| Crystal | Symmetry | Case | Theory | Remark | Result |
|---|---|---|---|---|---|
| MgCd2Sn3O6 | P1 | P substituting for O (next to 2 Cd and 2 Sn), 1 in 12 | rVV10 | doubtful: it relaxed to a cell whose proportions differ from the given one's by over 8% | M_tot per cell 1 μB; max. atomic spin moment m_s 0.264 μB |
| VKS₂O₈ | C2/m | neutral native vanadium interstitial, 36-atom cell | mBEEF | - | M_tot per cell 11 μB; max. atomic spin moment m_s 2.722 μB |
| SiBiTe3 | - | neutral Si-on-Bi antisite in a sheet, 30-atom cell | hybrid DFT (HSE06) | doubtful | M_tot per cell 1 μB |
| Ni₅LiCs₄S₈ | Cm | far pair | BLYP+U | doubtful: the moment doesn't fit the electron count, so bands are partly filled on this k-mesh | M_tot per cell 0.724 μB; max. atomic spin moment m_s 0.055 μB |